First-principles data

[r²SCAN+rVV10] methylated amorphous SiO2 (a model of SiOCH), with 2.8 Si-CH3 and 1.4 OH per nm², reaction C4H10O3P* + H* → BuPO3H2 at a full inhibitor layer of butylphosphonic acid (bound by BuPO3H2 + OH* → PC4H10O3* + H2O; 0.7 per nm²), 1.45 nm² cell (remark: one patch of a glass that a learned potential made; the saddle may be that of another motion; the slab may have a lower form): H-O distance at the transition state (a bond that the reaction forms) = 2.47 Å, O-Si distance at the transition state (a bond that the reaction forms) = 3.71 Å, O-H distance at the transition state (a bond that the reaction breaks) = 0.96 Å, O-Si distance at the transition state (a bond that the reaction breaks) = 1.94 Å, lower bound on the transition state's imaginary frequency = 109 cm-1, zero-point correction to the activation barrier = -0.02 eV